PBEsol gives tetragonal VPd2Pt (space group P4/mmm) (ε_biax = -1.6% in the (100) plane) a V/N of 14 Å3/atom.